First-principles data

formula	symmetry	theory	remark	E_form [eV/atom]
tetragonal ScTiNbAu	#99	HSE06	-	-0.2
Mg2Zn3Se5	R3m	LDA	-	-0.9
rhombohedral Si₂Se₃	#166	SCAN	doubtful: it includes the strain energy of another functional's geometry	-0.2
tetragonal Cu₂CaGeSe₄	#121	LAK	doubtful: it includes the strain energy of another functional's geometry	-0.7
cubic AlHfPtPd	#216	vdW-DF-cx	doubtful: it includes the strain energy of another functional's geometry	-1.0
tetragonal YScInN₃	#107	PET-OMat-S (machine-learned potential)	-	-1.1
hexagonal YScNi₄Ga₂	#187	HSE06	-	-0.6
monoclinic Na₄AuIBrCl	#10	r²SCAN+D4	-	-1.4
orthorhombic Mg₃Rh₂Cu	#65	r2SCAN	-	-0.4
stannite Ag₂ZnSnS₄	-	PET-OMat-S (machine-learned potential)	-	-0.4
Co2PtNiAlSi	I212121	PET-OMat-S (machine-learned potential)	-	-0.3
hexagonal Sc₄InGeC₂	#187	r²SCAN+SOC	-	-0.8
rhombohedral HgZn₃S₂Te₂	#160	HSE06	-	-0.6
trigonal Ba₂Ni₃	#164	LDA	-	-0.1
tetragonal BaAl₂AuZn	#107	PBEsol	-	-0.4
tetragonal YAu₂In₂	#139	MS2	doubtful: it includes the strain energy of another functional's geometry	-0.6
Hg4SSe2Te	Pmm2	mBEEF	doubtful: it includes the strain energy of another functional's geometry	-0.2
ZrTi2RuN4	R3m	SOGGA	doubtful: it includes the strain energy of another functional's geometry	-1.3
trigonal BeZn₅Se₆	#156	SOGGA	doubtful: it includes the strain energy of another functional's geometry	-0.6
trigonal Hf₂SnPtTe₈	#156	rVV10	-	-0.5
tetragonal MgLiCuSnSe₄	#82	HSE06	-	-0.9
orthorhombic Ba₂ZnP₂	#72	WC	-	-0.9
trigonal Ti₃RuAl₂N₂	#156	PBEsol	-	-0.9
Nowotny–Juza LiCdAs	-	r2SCAN	-	-0.6
rhombohedral In₅P₂AsSb₂	#160	optB86b-vdW	doubtful: it includes the strain energy of another functional's geometry	-0.1
SrRhNi	Imma	HSE06	-	-0.1
trigonal SnPbSi	#164	PBEsol	-	0.4
rhombohedral ordered Mg₀.₅Zn₀.₅S	#160	PBEsol	-	-1.1
triclinic Ag₂GaBTe₃Se	#1	vdW-DF3-opt2	doubtful: it includes the strain energy of another functional's geometry	-0.1
ZrCrN	P4/nmm	MACE-MPA-0 (machine-learned potential)	-	-1.1
rhombohedral CsRb₂InCl₆	#146	r2SCAN	-	-1.9
tetragonal LaMgSi	#109	PET-OMAD-S (machine-learned potential)	-	-0.4